Simulation summary

formula & case & functional & shortest bond from adsorbate Al to surface O [Å] & largest change in Al-C bond length on adsorption [Å] \\
\hline
AlEt3 adsorbed on bare hexagonal La2O3(0001) & adsorbed as the whole molecule, 0.83 per square nanometre & r2SCAN+rVV10 & 1.82 & 0.052 \\